{"formula": "Cd₆Mg₂Tm", "sg": "P6/mmm", "xc": "a learned potential, which relaxed it where DFT didn't", "volume of the structure optimised with an ML potential alone [A^3/atom]": 22.07, "MLIP formation energy of the MLIP-relaxed structure [eV per atom]": -0.124, "E_hull (ML potential only, no DFT relaxation) [meV atom⁻¹]": 47}
{"formula": "Br₄GaSbTe", "sg": "P1̄", "xc": "the learned potential PET-MAD, at its own relaxed structure and not DFT's", "volume of the structure optimised with an ML potential alone [A^3/atom]": 37.52, "MLIP formation energy of the MLIP-relaxed structure [eV per atom]": -0.683, "E_hull (ML potential only, no DFT relaxation) [meV atom⁻¹]": 28}
{"formula": "Bi₂SiY₃", "sg": "Cmcm", "xc": "a learned potential, which relaxed it where DFT didn't", "volume of the structure optimised with an ML potential alone [A^3/atom]": 27.40, "MLIP formation energy of the MLIP-relaxed structure [eV per atom]": -0.909, "E_hull (ML potential only, no DFT relaxation) [meV atom⁻¹]": 105}
{"formula": "CaLa₂N₆V₂", "sg": "I4/mmm", "xc": "the learned potential PET-OMATPES, at its own relaxed structure and not DFT's", "volume of the structure optimised with an ML potential alone [A^3/atom]": 13.42, "MLIP formation energy of the MLIP-relaxed structure [eV per atom]": -1.381, "E_hull (ML potential only, no DFT relaxation) [meV atom⁻¹]": 44}
{"formula": "Au₅EuGe₃Na", "sg": "P4/nmm", "xc": "the learned potential PET-OMATPES, at its own relaxed structure and not DFT's", "volume of the structure optimised with an ML potential alone [A^3/atom]": 21.27, "MLIP formation energy of the MLIP-relaxed structure [eV per atom]": -0.358, "E_hull (ML potential only, no DFT relaxation) [meV atom⁻¹]": 49}
{"formula": "Mg₆NbO₈", "sg": "Fm3̄m", "xc": "a learned potential, which relaxed it where DFT didn't", "volume of the structure optimised with an ML potential alone [A^3/atom]": 10.21, "MLIP formation energy of the MLIP-relaxed structure [eV per atom]": -2.919, "E_hull (ML potential only, no DFT relaxation) [meV atom⁻¹]": 147}
{"formula": "AlPt₄Si₃Y₂", "sg": "Ibam", "xc": "a learned potential, which relaxed it where DFT didn't", "volume of the structure optimised with an ML potential alone [A^3/atom]": 17.49, "MLIP formation energy of the MLIP-relaxed structure [eV per atom]": -1.027, "E_hull (ML potential only, no DFT relaxation) [meV atom⁻¹]": 112}
{"formula": "BiGaTeBr4", "sg": "P-1", "xc": "the learned potential PET-MAD, at its own relaxed structure and not DFT's", "volume of the structure optimised with an ML potential alone [A^3/atom]": 38.84, "MLIP formation energy of the MLIP-relaxed structure [eV per atom]": -0.732, "E_hull (ML potential only, no DFT relaxation) [meV atom⁻¹]": 47}
{"formula": "CsPb₄SbV₃", "sg": "P6/mmm", "xc": "the learned potential PET-OMATPES, at its own relaxed structure and not DFT's", "volume of the structure optimised with an ML potential alone [A^3/atom]": 29.46, "MLIP formation energy of the MLIP-relaxed structure [eV per atom]": -0.138, "E_hull (ML potential only, no DFT relaxation) [meV atom⁻¹]": 92}